Calculated properties

Crystal  Symmetry  Case  Functional  Result
diamond cubic elemental silicon  -  nitrogen-tin pair (N_{Si}–Sn_{Si}), charge 0, spin 1/2, about C3v symmetry, nucleus: Si with 4 Si at 2.35 to 2.36 Å, 6.0 Å from the atom with the most spin, mean of 3 alike  PBEsol on HSE06 geometries  spin density integrated over the atom's Voronoi cell 0.015 electrons
monoclinic hafnium dioxide  -  oxygen divacancy (V_{O}–V_{O}), charge -1, spin 1/2, on the O site with 4 Hf at a mean 2.20 Å and the O site with 4 Hf at a mean 2.20 Å, about Ci symmetry, nucleus: Hf with 7 O at 2.02 to 2.25 Å, 3.91 Å from the atom with the most spin, mean of 2 alike  DD-PBE0 on HSE06 geometries  spin density integrated over the atom's Voronoi cell 0.001 electrons
α-quartz silicon(IV) oxide  P3₂21  magnesium-nitrogen pair (Mg_{Si}–N_{O}), charge +1, spin 1, about C1 symmetry, nucleus: Si with 3 O at 1.59 to 1.60 Å and 1 N at 1.93 Å, 1.93 Å from the atom with the most spin  DD-PBE0 on HSE06 geometries  spin density integrated over the atom's Voronoi cell 0.034 electrons
4H-SiC  P63mc  Fe on Si's site, 4H polytype, charge -1, spin 5/2, on the hexagonal site of Si, about C3v symmetry, nucleus: Si with 4 C at 1.85 to 1.89 Å, 3.09 Å from the atom with the most spin, mean of 3 alike  HSE  spin density integrated over the atom's Voronoi cell 0.021 electrons; s-orbital spin population in the atom's PAW sphere 0.002 electrons; l = 1 component of the spin population in the atom's PAW sphere 0.004 electrons; atomic d spin population ρd (PAW sphere) 0.006 electrons